First-principles data

Cl-transfer step from adsorbed SiClCH₃ to the Mo(110) surface, SiClCH₃* → SiCH₃* + Cl* by rev-vdW-DF2 (remark: the saddle is mainly another motion than the bond's breaking) → d(Si–Cl) at the transition state for the bond being cleaved 2.24 Å, ν_imag of the transition state (magnitude, slab frozen) 60 cm⁻¹, q_ads(TS), net Bader charge -0.46 e, ZPE difference between transition state and initial state -0.02 eV
the reaction SiCl2OC(CH3)(CHC(CH3)(O))* → SiClOC(CH3)(CHC(CH3)(O))* + Cl* on Co/Si-terminated CoSi(100) by rev-vdW-DF2 → d(Si–Cl) at the transition state for the bond being cleaved 2.51 Å, ν_imag of the transition state (magnitude, slab frozen) 39 cm⁻¹, q_ads(TS), net Bader charge -1.00 e, ZPE difference between transition state and initial state -0.01 eV
*SiClF₃ → *SiF₃ + *Cl on NiSi₂(111) (Si-terminated) by rev-vdW-DF2 → d(Si–Cl) at the transition state for the bond being cleaved 2.29 Å, ν_imag of the transition state (magnitude, slab frozen) 129 cm⁻¹, q_ads(TS), net Bader charge -0.41 e, ZPE difference between transition state and initial state -0.04 eV
the reaction cyclo[CH(SiCl3)CHCHCHCH]* → cyclo[CH(SiCl2)CHCHCHCH]* + Cl* on Si-terminated hexagonal MoSi2(10-11) by rev-vdW-DF2 (remark: the barrier may be too low, as DFT didn't follow the whole path) → d(Si–Cl) at the transition state for the bond being cleaved 3.00 Å, ν_imag of the transition state (magnitude, slab frozen) 50 cm⁻¹, q_ads(TS), net Bader charge -1.70 e, ZPE difference between transition state and initial state -0.04 eV
*SiCl₂F → *SiClF + *Cl on Mo₃Si(110) (Si-terminated) by rev-vdW-DF2 → d(Si–Cl) at the transition state for the bond being cleaved 3.13 Å, ν_imag of the transition state (magnitude, slab frozen) 62 cm⁻¹, q_ads(TS), net Bader charge -0.68 e, ZPE difference between transition state and initial state -0.02 eV
reaction SiCl₂(a) → SiCl(a) + Cl(a) on IrSi(011), Si termination, b < a < c axis convention by rev-vdW-DF2 → d(Si–Cl) at the transition state for the bond being cleaved 3.60 Å, ν_imag of the transition state (magnitude, slab frozen) 126 cm⁻¹, q_ads(TS), net Bader charge 0.22 e, ZPE difference between transition state and initial state -0.02 eV
dissociation of adsorbed SiH₂Cl into adsorbed SiH₂ and Cl on Ni/Si-terminated NiSi(010) (b < a < c setting) by rev-vdW-DF2 → d(Si–Cl) at the transition state for the bond being cleaved 2.19 Å, ν_imag of the transition state (magnitude, slab frozen) 20 cm⁻¹, q_ads(TS), net Bader charge -0.19 e, ZPE difference between transition state and initial state -0.01 eV
the reaction SiClCH3* → SiCH3* + Cl* on Si-terminated PtSi(011) (axes b < a < c) by rev-vdW-DF2 → d(Si–Cl) at the transition state for the bond being cleaved 2.69 Å, ν_imag of the transition state (magnitude, slab frozen) 142 cm⁻¹, q_ads(TS), net Bader charge 0.05 e, ZPE difference between transition state and initial state -0.02 eV
surface reaction SiCl₂I* → SiClI* + Cl* on the Ni-terminated δ-Ni₂Si(100) surface (axes b < a < c) by rev-vdW-DF2 → d(Si–Cl) at the transition state for the bond being cleaved 2.89 Å, ν_imag of the transition state (magnitude, slab frozen) 78 cm⁻¹, q_ads(TS), net Bader charge -0.16 e, ZPE difference between transition state and initial state -0.02 eV
the reaction SiCl3OCH(CH3)2* → SiCl2OCH(CH3)2* + Cl* on Si-terminated C49-TiSi2(021) (axes a < c < b) by rev-vdW-DF2 (remark: the saddle is mainly another motion than the bond's breaking) → d(Si–Cl) at the transition state for the bond being cleaved 2.09 Å, ν_imag of the transition state (magnitude, slab frozen) 99 cm⁻¹, q_ads(TS), net Bader charge -0.28 e, ZPE difference between transition state and initial state -0.02 eV
*SiCl₂N(CH₃)₂ → *SiClN(CH₃)₂ + *Cl on CoSi₂(111) (Si-terminated) by rev-vdW-DF2 → d(Si–Cl) at the transition state for the bond being cleaved 2.95 Å, ν_imag of the transition state (magnitude, slab frozen) 81 cm⁻¹, q_ads(TS), net Bader charge -0.56 e, ZPE difference between transition state and initial state -0.04 eV